Relaxed structures from a DFT study of interstitial Cu near the interface of Si4O5N2 on Si(001)

They can include metastable forms and reference structures, such as a clean host or a free molecule. Learned potentials proposed many of the starting structures, and made any amorphous part.

A periodic cell (CuH6N22O54Si154, net moment 1 μB), relaxed in r2SCAN:
237
Lattice="11.5491 0 0 0 11.5491 0 -0.5436 -0.5228 28.8671" pbc="T T T"
Cu 1.399 6.115 0.031
O 10.898 7.293 0.101
O 0.42 11.341 0.272
O 3.309 11.315 0.319
Si 10.323 11.415 0.493
Si 2.191 3.545 0.625
Si 9.292 3.816 0.569
O 5.173 6.027 0.604
Si 4.954 11.255 0.63
Si 4.687 7.561 0.684
Si 5.192 3.278 0.819
Si 9.456 7.446 1
Si 1.855 11.386 1.113
Si 2.455 7.686 1.269
Si 9.562 1.774 1.807
O 5.759 8.114 1.766
Si 5.511 5.214 2.037
Si 9.566 9.584 1.955
Si 5.492 1.459 2.129
Si 1.837 1.856 2.237
Si 1.812 5.501 2.165
Si 9.398 5.506 2.213
Si 5.6 9.685 2.284
Si 1.818 9.53 2.478
Si 7.59 1.727 3.257
Si 11.35 1.863 3.411
Si 7.417 5.609 3.422
Si 7.656 9.673 3.417
Si 3.728 5.555 3.541
Si 11.377 5.568 3.481
Si 11.318 9.465 3.55
Si 3.709 1.73 3.626
Si 3.752 9.57 3.752
Si 7.505 3.651 4.743
Si 7.516 7.617 4.717
Si 11.367 -0.085 4.806
Si 7.609 -0.044 4.837
Si 3.716 3.674 4.938
Si 11.375 3.693 4.883
Si 3.714 7.52 4.899
Si 11.353 7.51 4.852
Si 3.677 11.456 5.06
Si 5.683 -0.109 6.24
Si 9.489 -0.09 6.222
Si 1.753 3.686 6.248
Si 5.661 3.679 6.234
Si 9.413 3.701 6.184
Si 1.746 7.538 6.205
Si 9.407 7.54 6.169
Si 5.661 7.563 6.201
Si 1.691 11.432 6.254
Si 1.721 9.479 7.546
Si 9.448 9.49 7.527
Si 1.738 1.78 7.617
Si 5.642 1.776 7.612
Si 9.462 1.803 7.597
Si 1.751 5.629 7.589
Si 5.654 5.632 7.564
Si 9.427 5.631 7.557
Si 5.628 9.492 7.562
Si 3.689 1.758 8.931
Si 3.704 5.639 8.928
Si 11.362 5.634 8.938
Si 3.659 9.499 8.884
Si 7.544 9.499 8.927
Si 11.366 9.491 8.914
Si 7.545 1.767 8.966
Si 11.379 1.783 8.969
Si 7.539 5.635 8.962
Si -0.169 -0.156 10.323
Si 3.665 -0.163 10.294
Si 7.527 -0.154 10.338
Si -0.162 3.7 10.307
Si 3.691 3.682 10.271
Si 7.527 3.69 10.292
Si -0.168 7.592 10.282
Si 3.665 7.6 10.268
Si 7.537 7.588 10.292
Si 9.445 3.649 11.626
Si 1.779 3.662 11.646
Si 5.601 3.691 11.64
Si 9.469 7.612 11.635
Si 5.588 7.664 11.618
Si 1.768 -0.166 11.694
Si 5.567 -0.155 11.673
Si 9.461 -0.149 11.693
Si 1.752 7.565 11.661
Si 9.485 5.619 12.848
Si 5.54 5.7 12.857
Si 5.563 1.763 13.025
Si 1.759 5.593 12.969
Si 1.75 1.759 13.068
Si 9.445 1.765 13.064
Si 1.806 9.467 13.082
Si 5.616 9.528 13.118
Si 9.451 9.498 13.082
Si 7.52 5.777 14.05
Si -0.211 5.441 14.256
Si 3.695 5.678 14.317
Si -0.182 1.712 14.448
Si 7.48 1.728 14.388
Si 3.676 1.816 14.447
Si -0.149 9.422 14.402
Si 3.712 9.463 14.533
Si 7.557 9.627 14.521
Si 7.324 3.86 15.293
Si -0.126 7.368 15.531
Si 7.524 7.552 15.597
Si -0.187 -0.237 15.811
Si 3.735 -0.099 15.823
Si -0.265 3.616 15.841
Si 3.609 3.811 15.754
Si 3.727 7.479 15.879
Si 7.619 -0.015 16.06
Si 9.064 3.857 16.751
Si 5.619 4.448 16.805
Si 9.483 7.087 16.772
Si 5.771 6.799 16.946
Si 1.68 6.879 16.931
Si 1.744 0.176 17.026
H 1.725 1.674 17.057
Si 1.699 4.376 17.067
Si 5.579 -0.045 17.314
N 9.279 5.43 17.41
Si 9.676 -0.043 17.471
O 8.303 2.765 17.796
O 1.358 7.84 18.237
O 5.36 10.109 18.222
N 5.649 1.341 18.44
O 6.035 3.955 18.356
N 9.77 7.631 18.419
O 10.239 1.114 18.53
O 6.262 6.976 18.512
O 9.47 10.236 18.469
Si 6.897 2.602 18.612
O 1.978 3.715 18.557
Si 9.693 6.003 18.941
Si 1.837 -0.058 19.358
Si 9.38 8.934 19.42
O 11.122 5.431 19.456
N 3.552 -0.109 19.625
O 3.404 8.662 19.575
Si 4.418 9.934 19.557
Si 1.795 8.37 19.691
Si 4.534 1.314 19.794
Si 7.124 7.059 19.879
Si 10.861 1.321 20.028
N 1.039 1.485 19.956
Si 1.917 3.034 20.029
N 7.791 8.659 20.013
O 7.392 2.322 20.122
N 8.471 5.917 20.118
N 1.175 9.987 20.058
N 3.478 2.522 20.575
O 1.341 7.096 20.687
O 7.55 -0.307 20.804
Si 0.437 5.691 20.808
O 10.357 9.026 20.771
O 5.401 9.696 20.822
O 10.596 0 20.918
O 10.132 2.506 20.877
H 6.143 6.831 20.941
O 1.315 4.287 20.98
Si 7.007 9.74 21.062
Si 7.036 1.177 21.236
Si -0.116 10.195 21.177
N 5.357 1.147 21.353
Si 8.995 5.633 21.716
N 10.732 5.85 22.019
H 2.881 0.527 22.094
Si 3.869 1.609 22.072
Si 9.239 2.664 22.242
O 8.609 4.149 22.231
O 7.99 1.64 22.458
O 8.092 6.676 22.572
O 7.312 9.267 22.599
O 0.527 10.37 22.672
Si 7.218 7.814 23.305
O 5.63 7.425 23.364
O 10.178 2.435 23.532
O 3.943 2.043 23.648
Si 10.939 6.173 23.691
H 1.138 4.648 23.775
O 10.795 7.766 24.002
Si 1.01 10.889 24.152
H 7.027 4.394 24.289
N 0.828 5.452 24.31
O 3.211 8.083 24.336
O 2.52 -0.084 24.368
O 9.651 5.551 24.478
O 0.065 0.558 24.629
Si 4.696 7.511 24.682
Si 3.585 1.029 24.907
Si 10.481 1.662 24.909
N 7.823 7.75 24.911
N 7.08 4.95 25.131
N 0.868 9.481 25.118
Si 8.348 6.084 25.285
Si 10.889 8.76 25.284
O 4.918 0.265 25.418
O 4.577 6.024 25.365
O 9.778 9.919 25.402
Si 2.185 8.503 25.54
O 9.212 0.925 25.594
N 5.366 8.617 25.817
O 10.992 2.813 25.923
Si 1.361 5.541 25.936
Si 7.048 8.829 26.029
N 7.272 10.549 26.025
O 3.024 1.937 26.127
Si 5.714 5.137 26.147
O 1.789 7.07 26.213
Si 8.9 11.016 26.235
O 2.468 4.452 26.374
O 10.85 7.87 26.634
Si 5.931 -0.085 26.655
O 2.945 9.377 26.652
N 5.094 3.662 26.775
N 8.824 6.115 26.918
Si 3.408 3.271 26.998
N 0.035 5.233 27.079
Si 4.441 9.102 27.17
O 6.493 1.295 27.297
Si -0.405 3.538 27.339
O 6.27 6.026 27.401
Si 10.39 6.508 27.36
O 7.449 8.364 27.542
O 9.248 11 27.82
Si 6.077 2.749 27.923
Si 7.601 6.779 27.945
N 5.096 10.532 27.878
O 0.724 2.736 28.157
O 4.34 7.867 28.195
O 9.882 3.55 28.3
O 7.432 3.451 28.464
N 3.188 2.995 28.712
H 1.346 7.285 28.694

A periodic cell (CuH6N22O54Si154, net moment 1 μB), relaxed in r2SCAN:
237
Lattice="11.5491 0 0 0 11.5491 0 -0.5436 -0.5228 28.8671" pbc="T T T"
Cu 3.067 5.584 0.151
O 10.923 7.269 0.16
O 0.414 11.328 0.286
O 3.306 11.309 0.314
Si 10.318 11.411 0.5
Si 9.296 3.831 0.566
O 5.152 6.073 0.605
Si 4.951 11.261 0.623
Si 2.13 3.449 0.655
Si 4.599 7.616 0.669
Si 5.195 3.293 0.829
Si 9.475 7.449 1.001
Si 2.264 7.641 1
Si 1.853 11.322 1.119
Si 9.561 1.781 1.801
O 5.593 8.104 1.849
Si 9.564 9.581 1.958
Si 5.48 1.466 2.13
Si 5.473 5.242 2.065
Si 1.743 5.515 2.07
Si 9.359 5.514 2.215
Si 1.835 1.779 2.265
Si 5.561 9.7 2.306
Si 1.83 9.437 2.44
Si 7.585 1.728 3.253
Si 11.338 1.859 3.415
Si 7.391 5.611 3.431
Si 7.641 9.665 3.403
Si 3.636 5.584 3.515
Si 11.346 5.585 3.453
Si 11.33 9.463 3.533
Si 3.707 1.736 3.64
Si 3.718 9.582 3.764
Si 7.489 3.649 4.74
Si 7.496 7.621 4.717
Si 7.592 -0.051 4.827
Si 11.339 7.517 4.843
Si 11.361 11.456 4.801
Si 3.694 3.702 4.922
Si 11.372 3.709 4.859
Si 3.694 7.527 4.897
Si 3.651 -0.084 5.07
Si 5.668 -0.113 6.235
Si 9.476 -0.094 6.212
Si 1.739 3.695 6.24
Si 5.64 3.684 6.224
Si 9.41 3.708 6.168
Si 1.728 7.546 6.202
Si 9.394 7.543 6.161
Si 5.641 7.563 6.199
Si 1.67 -0.106 6.263
Si 1.703 9.484 7.547
Si 9.434 9.491 7.525
Si 1.722 1.792 7.617
Si 5.625 1.779 7.602
Si 9.452 1.805 7.584
Si 1.74 5.636 7.585
Si 5.644 5.633 7.562
Si 9.416 5.633 7.55
Si 5.615 9.491 7.561
Si 3.677 1.762 8.927
Si 3.693 5.641 8.924
Si 11.351 5.637 8.935
Si 3.645 9.502 8.88
Si 7.532 9.5 8.924
Si 11.35 9.495 8.913
Si 7.533 1.772 8.954
Si 11.363 1.789 8.967
Si 7.53 5.636 8.958
Si -0.181 -0.152 10.32
Si 3.655 -0.16 10.29
Si 7.516 -0.148 10.329
Si -0.175 3.704 10.305
Si 3.681 3.685 10.268
Si 7.517 3.691 10.288
Si -0.178 7.594 10.279
Si 3.656 7.602 10.264
Si 7.528 7.59 10.288
Si 1.77 3.664 11.644
Si 5.593 3.693 11.638
Si 9.434 3.651 11.625
Si 9.46 7.613 11.634
Si 5.58 7.666 11.616
Si 1.758 -0.164 11.692
Si 5.558 -0.151 11.669
Si 9.45 -0.145 11.689
Si 1.743 7.566 11.659
Si 9.477 5.621 12.848
Si 5.532 5.703 12.855
Si 5.556 1.765 13.024
Si 1.752 5.594 12.968
Si 1.743 1.76 13.066
Si 9.437 1.767 13.063
Si 1.799 9.468 13.082
Si 5.611 9.53 13.115
Si 9.444 9.501 13.079
Si 7.512 5.779 14.05
Si -0.218 5.442 14.254
Si 3.689 5.679 14.317
Si -0.188 1.713 14.446
Si 7.474 1.73 14.388
Si 3.67 1.817 14.445
Si -0.156 9.424 14.401
Si 3.707 9.463 14.531
Si 7.551 9.628 14.519
Si 7.32 3.863 15.292
Si -0.131 7.369 15.53
Si 7.521 7.553 15.598
Si -0.19 -0.236 15.812
Si 3.732 -0.099 15.822
Si -0.268 3.617 15.839
Si 3.606 3.812 15.754
Si 3.726 7.48 15.88
Si 7.618 -0.014 16.059
Si 9.062 3.859 16.749
Si 5.616 4.448 16.807
Si 9.48 7.087 16.774
Si 1.677 6.882 16.93
Si 1.742 0.175 17.027
Si 5.77 6.799 16.952
H 1.723 1.673 17.053
Si 1.696 4.377 17.066
Si 5.579 -0.046 17.313
N 9.28 5.43 17.411
Si 9.674 -0.044 17.475
O 8.303 2.762 17.79
O 1.358 7.844 18.235
O 5.363 10.108 18.22
N 5.649 1.341 18.435
O 6.036 3.953 18.356
N 9.768 7.631 18.419
O 10.238 1.112 18.534
O 6.268 6.973 18.515
O 9.465 10.234 18.469
Si 6.899 2.599 18.611
O 1.975 3.713 18.555
Si 9.695 6.003 18.944
Si 1.839 -0.059 19.36
Si 9.379 8.932 19.423
O 11.127 5.434 19.457
N 3.555 -0.109 19.622
O 3.408 8.662 19.57
Si 4.423 9.934 19.557
Si 1.799 8.37 19.69
Si 4.537 1.314 19.79
Si 7.129 7.053 19.886
Si 10.864 1.318 20.033
N 1.041 1.484 19.955
Si 1.917 3.034 20.028
N 7.792 8.655 20.019
O 7.398 2.315 20.117
N 8.477 5.913 20.122
N 1.179 9.986 20.06
N 3.48 2.521 20.57
O 1.349 7.096 20.684
O 7.553 -0.31 20.811
Si 0.441 5.694 20.811
O 10.36 9.023 20.769
O 5.404 9.696 20.823
O 10.601 -0.005 20.92
O 10.138 2.501 20.883
H 6.143 6.823 20.943
O 1.32 4.289 20.979
Si 7.009 9.736 21.071
Si 7.041 1.177 21.237
Si -0.112 10.189 21.18
N 5.361 1.149 21.349
Si 9.007 5.633 21.723
N 10.742 5.859 22.023
H 2.884 0.524 22.087
Si 3.871 1.607 22.065
O 8.621 4.147 22.233
Si 9.248 2.662 22.252
O 7.993 1.643 22.46
O 8.101 6.68 22.566
O 7.315 9.264 22.607
O 0.528 10.357 22.676
Si 7.231 7.808 23.314
O 5.643 7.416 23.367
O 10.187 2.426 23.54
O 3.942 2.039 23.642
H 1.247 4.722 23.72
Si 10.953 6.158 23.704
O 10.797 7.743 24.057
Si 1.011 10.873 24.158
H 7.075 4.386 24.321
N 0.855 5.455 24.297
O 3.226 8.082 24.336
O 2.528 -0.101 24.36
O 9.655 5.528 24.466
O 0.076 0.55 24.634
Si 4.71 7.513 24.684
Si 3.591 1.011 24.891
Si 10.495 1.659 24.922
N 7.837 7.744 24.919
N 0.879 9.47 25.128
N 7.112 4.95 25.159
Si 8.388 6.083 25.313
Si 10.906 8.741 25.337
O 4.931 0.265 25.406
O 4.601 6.03 25.38
O 9.794 9.903 25.435
Si 2.197 8.49 25.543
O 9.22 0.914 25.591
N 5.381 8.63 25.81
O 10.997 2.794 25.948
Si 1.339 5.54 25.945
Si 7.065 8.832 26.029
N 7.283 10.553 26.024
O 3.03 1.919 26.117
Si 5.742 5.146 26.158
O 1.819 7.058 26.218
Si 8.912 11.013 26.242
O 2.479 4.46 26.384
Si 5.944 -0.077 26.646
O 10.89 7.882 26.704
O 2.957 9.369 26.656
N 5.099 3.668 26.776
N 8.872 6.144 26.94
Si 3.418 3.257 26.958
N 0.024 5.229 27.024
Si 4.461 9.123 27.159
O 6.497 1.305 27.29
Si -0.405 3.583 27.339
O 6.298 6.022 27.419
Si 10.461 6.489 27.424
O 7.454 8.375 27.545
O 9.242 11.012 27.832
Si 6.077 2.751 27.925
Si 7.632 6.791 27.946
N 5.098 10.558 27.872
O 0.683 2.73 28.179
O 4.413 7.913 28.215
O 9.879 3.594 28.307
O 7.425 3.449 28.475
H 1.169 7.533 28.559
N 3.166 3.037 28.701

A periodic cell (CuH6N22O54Si154, charge +1), relaxed in r2SCAN:
237
Lattice="11.5491 0 0 0 11.5491 0 -0.5436 -0.5228 28.8671" pbc="T T T"
Cu 2.995 5.586 0.121
O 10.923 7.276 0.164
O 0.407 11.333 0.303
O 3.308 11.316 0.325
Si 10.309 11.41 0.495
Si 2.143 3.424 0.638
Si 9.301 3.835 0.573
O 5.068 6.064 0.592
Si 4.955 11.256 0.62
Si 4.574 7.627 0.662
Si 5.207 3.29 0.825
Si 9.473 7.45 0.998
Si 2.242 7.668 1.002
Si 1.852 11.327 1.121
Si 9.561 1.782 1.805
O 5.575 8.086 1.848
Si 9.56 9.579 1.957
Si 5.485 1.464 2.134
Si 5.455 5.251 2.051
Si 1.75 5.524 2.072
Si 9.352 5.52 2.217
Si 1.831 1.779 2.274
Si 5.558 9.687 2.303
Si 1.831 9.448 2.447
Si 7.586 1.728 3.263
Si 11.333 1.861 3.421
Si 7.379 5.617 3.423
Si 11.347 5.576 3.445
Si 7.636 9.662 3.4
Si 3.638 5.58 3.524
Si 11.326 9.462 3.531
Si 3.71 1.736 3.645
Si 3.721 9.58 3.767
Si 7.49 3.656 4.735
Si 7.494 7.62 4.713
Si 7.586 -0.055 4.826
Si 11.348 7.511 4.831
Si 11.36 11.456 4.798
Si 3.694 3.698 4.927
Si 11.377 3.708 4.864
Si 3.703 7.527 4.897
Si 3.648 -0.085 5.072
Si 9.399 7.537 6.15
Si 5.665 -0.114 6.236
Si 9.474 -0.096 6.206
Si 1.74 3.691 6.246
Si 5.643 3.68 6.223
Si 9.409 3.71 6.166
Si 1.732 7.54 6.199
Si 5.645 7.561 6.202
Si 1.667 -0.106 6.264
Si 1.707 9.482 7.544
Si 9.44 9.486 7.519
Si 1.722 1.789 7.622
Si 5.626 1.776 7.604
Si 9.453 1.804 7.579
Si 1.744 5.635 7.588
Si 5.65 5.63 7.564
Si 9.416 5.633 7.55
Si 5.618 9.49 7.564
Si 3.679 1.76 8.929
Si 3.698 5.638 8.924
Si 11.352 5.637 8.934
Si 3.647 9.502 8.879
Si 7.537 9.496 8.921
Si 11.354 9.491 8.911
Si 7.536 1.769 8.953
Si 11.363 1.788 8.967
Si 7.533 5.634 8.961
Si -0.176 -0.155 10.318
Si 3.658 -0.162 10.29
Si 7.523 -0.152 10.328
Si -0.175 3.703 10.304
Si 3.685 3.683 10.269
Si 7.522 3.688 10.288
Si -0.175 7.592 10.279
Si 3.66 7.601 10.26
Si 7.531 7.588 10.288
Si 9.437 3.649 11.627
Si 1.771 3.663 11.643
Si 5.597 3.69 11.638
Si 9.463 7.611 11.635
Si 5.582 7.665 11.616
Si 1.763 -0.166 11.692
Si 5.564 -0.155 11.668
Si 9.455 -0.15 11.689
Si 1.748 7.563 11.659
Si 9.48 5.619 12.849
Si 5.536 5.701 12.855
Si 5.562 1.762 13.023
Si 1.756 5.592 12.968
Si 1.747 1.759 13.065
Si 9.444 1.764 13.062
Si 1.804 9.466 13.083
Si 5.615 9.527 13.116
Si 9.449 9.498 13.079
Si 7.515 5.779 14.049
Si -0.214 5.44 14.254
Si 3.693 5.677 14.316
Si -0.183 1.71 14.446
Si 7.48 1.726 14.386
Si 3.674 1.814 14.443
Si -0.151 9.421 14.4
Si 3.713 9.461 14.531
Si 7.556 9.626 14.518
Si 7.327 3.861 15.289
Si -0.126 7.366 15.53
Si 7.526 7.552 15.598
Si -0.183 -0.239 15.811
Si 3.736 -0.101 15.821
Si -0.264 3.614 15.838
Si 3.611 3.809 15.752
Si 3.732 7.476 15.88
Si 7.623 -0.016 16.059
Si 9.068 3.857 16.749
Si 5.623 4.444 16.806
Si 9.486 7.084 16.777
Si 1.681 6.881 16.933
Si 1.747 0.171 17.029
H 1.73 1.67 17.046
Si 5.777 6.798 16.954
Si 1.701 4.374 17.067
Si 5.583 -0.049 17.313
N 9.286 5.427 17.412
Si 9.681 -0.046 17.477
O 8.307 2.756 17.781
O 1.362 7.842 18.236
O 5.367 10.104 18.214
N 5.655 1.338 18.43
O 6.044 3.95 18.352
N 9.774 7.629 18.418
O 10.246 1.111 18.529
O 6.276 6.968 18.515
O 9.468 10.23 18.465
Si 6.905 2.595 18.609
O 1.978 3.71 18.552
Si 9.702 6.001 18.946
Si 1.845 -0.061 19.364
Si 9.383 8.93 19.424
O 11.133 5.433 19.458
N 3.561 -0.112 19.617
O 3.413 8.659 19.565
Si 4.428 9.93 19.554
Si 1.805 8.368 19.692
Si 4.543 1.312 19.787
Si 7.135 7.05 19.888
Si 10.869 1.318 20.031
N 1.047 1.481 19.953
Si 1.924 3.032 20.027
N 7.797 8.652 20.019
O 7.407 2.31 20.113
N 8.486 5.912 20.125
N 1.185 9.985 20.064
N 3.487 2.519 20.566
O 1.356 7.094 20.685
O 7.56 -0.315 20.811
Si 0.449 5.691 20.812
O 10.366 9.021 20.768
O 5.409 9.693 20.819
O 10.603 -0.006 20.914
O 10.144 2.501 20.88
H 6.149 6.819 20.945
O 1.329 4.287 20.978
Si 7.013 9.733 21.07
Si 7.049 1.173 21.235
Si -0.109 10.19 21.18
N 5.369 1.147 21.344
Si 9.016 5.63 21.726
N 10.753 5.853 22.029
H 2.893 0.523 22.087
Si 3.879 1.606 22.06
Si 9.255 2.659 22.25
O 8.628 4.145 22.236
O 8 1.64 22.458
O 8.11 6.673 22.575
O 7.315 9.258 22.608
O 0.524 10.364 22.679
Si 7.234 7.803 23.314
O 5.646 7.407 23.371
O 10.193 2.423 23.538
O 3.951 2.041 23.638
H 1.304 4.76 23.719
Si 10.962 6.15 23.711
O 10.803 7.736 24.061
Si 1.009 10.878 24.16
H 7.073 4.387 24.327
N 0.865 5.448 24.317
O 3.225 8.075 24.341
O 2.527 -0.096 24.362
O 9.667 5.522 24.48
O 0.078 0.553 24.65
Si 4.711 7.508 24.684
Si 3.589 1.019 24.885
Si 10.492 1.661 24.922
N 7.839 7.741 24.922
N 0.879 9.472 25.129
N 7.117 4.947 25.168
Si 8.393 6.081 25.314
Si 10.907 8.74 25.334
O 4.924 0.277 25.421
O 4.602 6.027 25.387
O 9.792 9.901 25.435
Si 2.198 8.496 25.544
O 9.216 0.916 25.59
N 5.382 8.627 25.809
O 10.979 2.801 25.955
Si 1.344 5.551 25.962
Si 7.066 8.829 26.028
N 7.281 10.551 26.025
O 3.017 1.944 26.099
Si 5.745 5.146 26.163
O 1.822 7.069 26.237
Si 8.911 11.013 26.236
O 2.491 4.495 26.466
Si 5.946 -0.077 26.646
O 10.888 7.884 26.707
O 2.959 9.38 26.654
N 5.106 3.663 26.783
N 8.87 6.141 26.946
Si 3.427 3.255 26.965
N 0.029 5.234 27.04
Si 4.461 9.125 27.152
O 6.503 1.299 27.302
Si -0.405 3.585 27.343
O 6.293 6.013 27.436
Si 10.459 6.492 27.427
O 7.449 8.373 27.548
O 9.24 11.013 27.83
Si 6.091 2.75 27.921
Si 7.629 6.79 27.946
N 5.101 10.556 27.875
O 0.685 2.717 28.174
O 4.405 7.916 28.212
O 9.9 3.606 28.34
O 7.437 3.447 28.476
H 1.157 7.532 28.55
N 3.176 3.003 28.705

A periodic cell (CuH6N22O54Si154, charge +1), relaxed in r2SCAN:
237
Lattice="11.5491 0 0 0 11.5491 0 -0.5436 -0.5228 28.8671" pbc="T T T"
Cu 1.413 6.088 0.027
O 10.904 7.285 0.103
O 3.309 11.32 0.331
O 0.409 11.351 0.296
Si 10.311 11.416 0.488
Si 2.185 3.543 0.606
Si 9.294 3.821 0.571
O 5.169 6.029 0.607
Si 4.956 11.255 0.625
Si 4.685 7.564 0.688
Si 5.194 3.279 0.812
Si 9.46 7.443 0.99
Si 1.853 11.39 1.117
Si 2.446 7.688 1.26
Si 9.559 1.778 1.812
O 5.744 8.107 1.79
Si 5.507 5.217 2.036
Si 9.564 9.579 1.951
Si 5.489 1.463 2.131
Si 1.835 1.864 2.239
Si 1.813 5.514 2.172
Si 9.393 5.512 2.217
Si 5.592 9.685 2.286
Si 1.814 9.53 2.475
Si 7.586 1.727 3.268
Si 11.347 1.87 3.415
Si 7.413 5.609 3.426
Si 7.651 9.675 3.415
Si 3.728 5.556 3.545
Si 11.375 5.568 3.485
Si 11.314 9.467 3.546
Si 3.706 1.733 3.63
Si 3.744 9.574 3.754
Si 7.509 3.653 4.744
Si 7.512 7.62 4.712
Si 11.364 -0.083 4.801
Si 7.602 -0.046 4.839
Si 11.353 7.514 4.848
Si 3.716 3.676 4.941
Si 11.375 3.696 4.888
Si 3.715 7.522 4.895
Si 3.668 -0.09 5.061
Si 5.677 -0.108 6.239
Si 9.487 -0.086 6.219
Si 5.663 3.675 6.234
Si 9.414 3.703 6.188
Si 1.745 7.538 6.201
Si 9.404 7.542 6.163
Si 5.659 7.563 6.2
Si 1.684 -0.111 6.255
Si 1.754 3.686 6.25
Si 1.717 9.482 7.544
Si 9.448 9.492 7.527
Si 1.735 1.781 7.621
Si 5.641 1.774 7.615
Si 9.46 1.803 7.6
Si 1.752 5.632 7.59
Si 5.658 5.632 7.565
Si 9.422 5.635 7.559
Si 5.626 9.492 7.563
Si 3.688 1.759 8.932
Si 3.705 5.638 8.925
Si 11.361 5.637 8.938
Si 3.656 9.502 8.879
Si 7.543 9.499 8.925
Si 11.364 9.491 8.913
Si 7.544 1.766 8.969
Si 11.377 1.785 8.972
Si 7.538 5.635 8.966
Si -0.168 -0.157 10.322
Si 3.665 -0.163 10.292
Si 7.528 -0.155 10.338
Si -0.167 3.702 10.306
Si 3.69 3.683 10.27
Si 7.526 3.69 10.294
Si -0.169 7.593 10.281
Si 3.666 7.602 10.261
Si 7.536 7.59 10.292
Si 9.443 3.649 11.628
Si 1.777 3.664 11.646
Si 5.6 3.691 11.642
Si 9.468 7.611 11.637
Si 5.586 7.666 11.618
Si 1.769 -0.166 11.695
Si 5.566 -0.156 11.673
Si 9.462 -0.151 11.693
Si 1.753 7.564 11.661
Si 9.483 5.619 12.85
Si 5.537 5.702 12.857
Si 5.563 1.762 13.026
Si 1.758 5.593 12.97
Si 1.749 1.76 13.066
Si 9.446 1.765 13.064
Si 1.808 9.466 13.084
Si 5.616 9.527 13.119
Si 9.452 9.498 13.082
Si 7.517 5.778 14.049
Si -0.212 5.439 14.255
Si 3.693 5.678 14.316
Si -0.182 1.711 14.447
Si 7.481 1.726 14.387
Si 3.674 1.815 14.445
Si -0.148 9.42 14.401
Si 3.713 9.462 14.534
Si 7.557 9.627 14.52
Si 7.324 3.86 15.289
Si -0.126 7.366 15.53
Si 7.525 7.553 15.596
Si -0.184 -0.239 15.81
Si 3.734 -0.099 15.823
Si -0.266 3.614 15.841
Si 3.608 3.811 15.752
Si 3.728 7.478 15.879
Si 7.619 -0.014 16.061
Si 9.062 3.856 16.751
Si 5.619 4.446 16.803
Si 9.483 7.085 16.774
Si 5.771 6.799 16.948
Si 1.679 6.879 16.933
Si 1.744 0.173 17.028
H 1.727 1.672 17.045
Si 1.699 4.374 17.069
Si 5.578 -0.046 17.317
N 9.279 5.428 17.408
Si 9.677 -0.047 17.472
O 8.3 2.76 17.788
O 1.357 7.841 18.235
O 5.358 10.106 18.216
N 5.647 1.34 18.436
O 6.036 3.953 18.351
N 9.769 7.63 18.417
O 10.241 1.113 18.523
O 6.262 6.973 18.511
O 9.467 10.231 18.463
Si 6.896 2.599 18.611
O 1.978 3.711 18.555
Si 9.693 6.001 18.942
Si 1.838 -0.06 19.362
Si 9.379 8.932 19.42
O 11.123 5.429 19.453
N 3.553 -0.11 19.621
O 3.404 8.66 19.569
Si 4.418 9.931 19.555
Si 1.795 8.369 19.692
Si 4.534 1.313 19.794
Si 7.123 7.056 19.881
Si 10.861 1.32 20.025
N 1.039 1.483 19.952
Si 1.917 3.032 20.029
N 7.79 8.656 20.011
O 7.393 2.319 20.119
N 8.471 5.914 20.117
N 1.175 9.986 20.06
N 3.479 2.52 20.573
O 1.341 7.094 20.684
O 7.55 -0.309 20.8
Si 0.438 5.689 20.806
O 10.356 9.025 20.769
O 5.401 9.694 20.818
O 10.594 -0.002 20.911
O 10.131 2.505 20.869
H 6.141 6.828 20.941
O 1.316 4.285 20.977
Si 7.006 9.738 21.061
Si 7.037 1.175 21.234
Si -0.118 10.194 21.177
N 5.358 1.145 21.351
Si 8.996 5.629 21.716
N 10.733 5.848 22.017
H 2.882 0.527 22.094
Si 3.87 1.608 22.072
Si 9.24 2.661 22.236
O 8.611 4.146 22.231
O 7.992 1.637 22.455
O 8.093 6.672 22.573
O 7.313 9.264 22.598
O 0.521 10.373 22.674
Si 7.219 7.812 23.303
O 5.631 7.423 23.365
O 10.184 2.427 23.523
O 3.945 2.042 23.648
Si 10.941 6.169 23.689
H 1.149 4.651 23.767
O 10.796 7.76 24.006
Si 1.008 10.889 24.153
H 7.028 4.391 24.289
N 0.831 5.448 24.307
O 3.212 8.082 24.338
O 2.52 -0.087 24.369
O 9.656 5.545 24.48
O 0.067 0.557 24.641
Si 4.696 7.509 24.68
Si 3.585 1.026 24.904
Si 10.476 1.658 24.903
N 7.824 7.746 24.912
N 7.082 4.946 25.133
N 0.869 9.48 25.12
Si 8.351 6.08 25.281
Si 10.891 8.757 25.285
O 4.918 0.263 25.419
O 4.577 6.022 25.367
O 9.778 9.913 25.405
Si 2.185 8.501 25.54
O 9.205 0.921 25.586
N 5.367 8.613 25.82
O 10.966 2.816 25.922
Si 1.365 5.539 25.93
Si 7.05 8.825 26.028
N 7.271 10.545 26.027
O 3.027 1.932 26.129
Si 5.716 5.136 26.144
O 1.79 7.067 26.215
Si 8.899 11.013 26.227
O 2.47 4.451 26.377
O 10.854 7.869 26.639
Si 5.931 -0.086 26.651
O 2.944 9.371 26.659
N 5.097 3.66 26.776
N 8.827 6.111 26.918
Si 3.411 3.268 26.991
N 0.04 5.229 27.079
Si 4.443 9.101 27.169
O 6.494 1.291 27.302
Si -0.409 3.537 27.333
O 6.269 6.02 27.405
Si 10.393 6.505 27.359
O 7.451 8.361 27.544
O 9.246 11.006 27.818
Si 6.082 2.749 27.916
Si 7.602 6.775 27.939
N 5.096 10.533 27.879
O 0.719 2.721 28.145
O 4.349 7.876 28.209
O 9.898 3.563 28.325
O 7.435 3.446 28.469
N 3.187 2.994 28.712
H 1.341 7.269 28.687
